At the HSE06 hybrid DFT level, Mn6 O12 W1 (R-3) shows a calculated E_gap of 2.27 eV. At the r2SCAN meta-GGA level, Mg1 Sb2 Zn2 (P-3m1) shows an incompressibility of 53 GPa. At the DD-RSH-CAM with spin-orbit coupling level, Ga3 Mg1 N5 Zr1 (R3m) shows a calculated E_gap of 3.17 eV. According to rev-vdW-DF2, N4 O3 Sr3 W2 (Fmm2) has a formation energy of -1.79 eV atom⁻¹. At the r²SCAN+D4 level, Th2Te5 (Cmcm) shows a mass density of 8.20 g/cc, a formation energy ΔEcp relative to the most competing phases of 111 meV per atom and a DOS at the Fermi level of 0.33 per eV per atom. At the HSE06 hybrid DFT level, Rb1 S2 Sb1 (C2/c) shows a calculated E_gap of 2.42 eV. At the r2SCAN meta-GGA level, Be1 Si3 V2 (C2221) shows an average volume per atom of 12.1 Å3/atom. According to HSE06 hybrid DFT, Ba1 O6 Pb1 Ti2 (R3m) has a calculated E_gap of 3.72 eV. According to r2SCAN meta-GGA, C4 O1 Ta3 Ti2 (R-3m) has a G of 178 GPa and a Young's modulus (Y) of 443 GPa. According to HSEsol, cinnabar-type HgSe (P3121) has a static dielectric constant of 27.4. Measurements on HgSe (phase not stated) find a static permittivity of 25.6 (298 K, at 10 kHz-1 MHz). At the r2SCAN meta-GGA level, CdZnSb2 (P21/c) shows an average volume per atom of 26.9 Å3/atom. At the r²SCAN+D4 level, the (001) facet of Nb1 Te4 Ti1 (P2/m) shows a surface formation energy of 0.16 J m⁻².